DFT results

When SrCaZrPbO6 [#146] (uniaxial strain ε = +0.8% along [1-100]) is calculated with PBEsol (remark: without LO-TO splitting), the highest zone-center phonon frequency is 689 cm-1.
When Si$_5$C [I$\bar{4}$m2, tetragonal] (under biaxial strain of +2.25% in the (001) plane, other dimensions fixed) is calculated with GFN1-xTB (tight binding), the density of states within about 0.2 eV of the Fermi level is 0.049 states/eV per atom, the energy relative to the unstrained cell is 13.78 meV/atom and the mean in-plane stress, positive in tension is 5.307 GPa.
When ZrPd2Mg [Fm-3m] is calculated with HSE12, the volume is 17.3 Å³/atom.
We ran PBEsol on Cu$_2$HgSiSTe$_2$Se [Cm, monoclinic] (+1.2% shear, axes [001] and [010]) and found that its energy relative to the unstrained cell is 0.273 meV/atom and its shear stress is 0.307 GPa.
We ran r²SCAN on ZnLaYAl [F$\bar{4}$3m, cubic] and found that its density of states within about 0.2 eV of the Fermi level is 0.699 states/eV per atom and its mean Fermi velocity is 3.418 10⁵ m/s.
When Sc$_2$ZrO [Cmmm, orthorhombic] is calculated with PBEsol (remark: without LO-TO splitting), the highest zone-center phonon frequency is 479 cm-1.
We ran GW (G0W0@r2SCAN) on Cu$_2$GaBSe$_4$ [I$\bar{4}$, tetragonal] and found that its theoretical smallest direct gap is 1.745 eV.
When In$_3$BN$_2$P$_2$ [P$\bar{4}$m2, tetragonal] is calculated with r²SCAN, the volume is 16.8 Å³/atom.
We ran PBEsol on Zn2MgAl2 [I4/mmm] and found that its volume is 17.4 Å³/atom.
We ran r2SCAN+rVV10 on AgAlSiS$_4$ [I$\bar{4}$, tetragonal] and found that its volume is 21.0 Å³/atom.
We ran TASK on Ag$_2$GeS$_2$Te [Imm2, orthorhombic] and found that its hole mass (harmonic mean over directions) is 0.301 m_e.
When AcSCl [F-43m] (-0.5% biaxial strain in the (111) plane) is calculated with HSE06, the theoretical band gap is 4.76 eV.
We ran PET-MAD-S 1.6 (machine-learned potential) on CaYAgGa [F$\bar{4}$3m, cubic] and found that its lowest optical phonon at the zone centre (negative if imaginary) is 55.08 cm⁻¹.
We ran r²SCAN on tetragonal yttrium dicarbide [I4/mmm, tetragonal] ((001) in-plane biaxial strain of +2%) and found that its strain normal to the (001) plane is -0.207 %.
When HfVCS [P$\bar{6}$m2, hexagonal] (with the lattice vectors of HfNbCS) is calculated with r²SCAN, the mean distance to the nearest neighbour is 2.327 Å and the mean distance from the V site to its 3 nearest neighbours is 2.187 Å.
We ran N12 on Al4P2AsSb [Amm2] and found that its lowest optical phonon at the zone centre (negative if imaginary) is 64.78 cm⁻¹.
When MgNb2Si2 [P4/mbm] is calculated with LDA (VWN), the theoretical band gap is 0.00 eV.
When FeV [Pm$\bar{3}$m, cubic] ((001) in-plane biaxial strain of -3%) is calculated with PBEsol, the lowest optical phonon at the zone centre (negative if imaginary) is 213.0 cm⁻¹.
We ran r²SCAN on GdGa$_3$O$_6$ [R3, rhombohedral] (+1.2% uniaxial deformation along [0001]) and found that its lowest optical phonon at the zone centre (negative if imaginary) is 126.2 cm⁻¹.
We ran HSE06+D3 on NaH4WNS4 [I-4] and found that its volume is 18.8 Å³/atom.
When GdSnN [P4/nmm] (at 2 GPa) is calculated with WC, the theoretical band gap is 0.00 eV.
We ran r²SCAN on In$_2$AlP$_3$ [Cm, monoclinic] and found that its formation energy is -0.09 eV/atom.
We ran PBEsol on rhombohedral potassium niobate [R3m, rhombohedral] (+0.75% uniaxial deformation along [1$\bar{1}$00]) (remark: doubtful: the cells may differ in a second way, such as a distortion that only some of them made, so their differences needn't come from the stated change) and found that its energy relative to the unstrained cell is 0.099 meV/atom and its uniaxial stress, positive in tension is 0.529 GPa.
When ordered CsYS$_{1.5}$Te$_{0.5}$ [P3m1, trigonal] (under biaxial strain of -4.5% in the (0001) plane, other dimensions fixed) is calculated with r²SCAN, the energy relative to the unstrained cell is 42.27 meV/atom and the mean in-plane stress, positive in tension is -5.245 GPa.